| Compound | Space group | Method | Electron effective mass m* [m_e] |
|---|---|---|---|
| Cs2CdS2 | Ibam | DFT-PBEsol | 0.29 |